In2PdNi (P4/mmm, No. 123); DFT (r2SCAN); lowest optical phonon at the zone centre (negative if imaginary) 48.05 cm⁻¹